First-principles data

At the DFT (r2SCAN) level, the (110) surface of Ca2GaSi (Amm2) (8.9 Å film) shows a surface energy of 0.88 J m-2. According to r²SCAN+SOC, the (11-20) surface of Mg3Y4Bi (R-3m) (13.3 Å film) (remark: doubtful: it includes the strain energy of another functional's geometry) has a surface energy of 0.89 J m-2. According to DFT-PBEsol, the (110) surface of Ru4CoAl5 (P4/mmm) (4.2 Å film) has a surface energy of 2.62 J m-2. According to DFT-PBEsol, the (110) surface of CrIr2Zn (P4/mmm) (9.6 Å film) has a surface energy of 2.83 J m-2. According to DFT-PBEsol, the (101) surface of Cu2PS4 (I-42m) (13.8 Å film) has a surface energy of 0.31 J m-2. At the DFT-PBEsol level, the (001) Y3Pt2Ni surface (P21/m, no. 11) (10.5 Å thick film) shows a surface energy of 1.45 J m-2. According to DFT-PBEsol, the (10-10) Zr2Ni4GaSb surface (P-3m1, no. 164) (3.6 Å thick film) has a surface energy of 2.45 J m-2. At the DFT (r2SCAN) level, the (001) MgCu4P2 surface (P42/mnm, no. 136) (3.7 Å thick film) shows a surface energy of 0.83 J m-2. At the DFT-PBEsol level, the (001) surface of Nb2Co7 (C2/m) (5.8 Å film) shows a surface energy of 2.84 J m-2. According to PET-MAD-S 1.6 (machine-learned potential), the (101) La5In3 surface (I4/mcm, no. 140) (13.8 Å thick film) has a surface energy of 0.84 J m-2. At the PET-MAD-S 1.6 (machine-learned potential) level, the (11-20) surface of Sn5STe4 (R-3m) (8.8 Å film) shows a surface energy of 0.19 J m-2. At the hybrid DFT (HSE06) level, the (110) ScZrZn2 surface (Fm-3m, no. 225) (11.6 Å thick film) (remark: doubtful: it includes the strain energy of another functional's geometry) shows a surface energy of 1.58 J m-2.